Compound, Space group, Case, Method, Remark, Isotropic hyperfine constant a(²⁹Si) [MHz], Anisotropic ²⁹Si hyperfine constant b (A∥ = a + 2b) [MHz]
beta-Si₃N₄, P6₃/m, "complex formed by an O-for-N substitution and a N-site vacancy, charge +1, spin 1/2, on the N site with 3 Si at a mean 1.73 Å and the N site with 3 Si at a mean 1.74 Å, about Cs symmetry, nucleus: Si with 2 N at 1.76 Å, with the most spin", PBEsol on HSE06 geometries, this charge is never the stable one; the isotropic part lacks core polarization, 16.6, -29.6
Si, -, "interstitial Y atom, charge 0, spin 3/2, about Td symmetry, nucleus: Si with 4 Si at 2.35 to 2.36 Å, 8.07 Å from the atom with the most spin, mean of 24 alike", r2SCAN on HSE06 geometries, "the ground state is unsure; probably depends on the cell's size; rough, as it's sensitive to the k-mesh; the isotropic part lacks core polarization", -4.57, -0.08
quartz (SiO₂), P3₂21, "complex formed by a C-for-O substitution and a Ga-for-Si substitution, charge -1, spin 1, about C1 symmetry, nucleus: Si with 3 O at 1.62 to 1.63 Å and 1 C at 1.77 Å, 1.77 Å from the atom with the most spin", PBEsol on HSE06 geometries, the isotropic part lacks core polarization, 16.6, 1.92
4H-SiC, P6₃mc, "complex formed by an O-for-C substitution and an interstitial O atom, 4H polytype, charge +1, spin 1/2, on the hexagonal site of C, about Cs symmetry, nucleus: Si with 4 C at 1.86 to 1.89 Å, 2.97 Å from the atom with the most spin, mean of 2 alike", r2SCAN on HSE06 geometries, this charge is never the stable one; the isotropic part lacks core polarization, -27.7, -1.48
zinc-blende SiGe, F4̄3m, "complex formed by a Ge-site vacancy and an interstitial F atom, an ordered alloy, charge -1, spin 1, about Cs symmetry, nucleus: Si with 4 Ge at 2.39 to 2.40 Å, 2.39 Å from the atom with the most spin, mean of 2 alike", PBEsol on HSE06 geometries, the isotropic part lacks core polarization, -5.07, -1.20